Computed values

the reaction Al(CH3)2* → Al(CH3)* + CH3* on Al-terminated Al3Ta(110) was studied in RPBE//rev-vdW-DF2 (remark: this method puts whole depositions too far uphill), where its reaction energy (each species adsorbed separately) equals 0.17 eV.

cyclo[C(CH$_2$CH$_3$)(SiI)CHCHCHCH]* → EtCp* + SiI* on Si-terminated NiSi$_2$(111) was studied in RPBE//rev-vdW-DF2 (remark: not checked against measurements), where its reaction energy (each species adsorbed separately) equals -0.16 eV.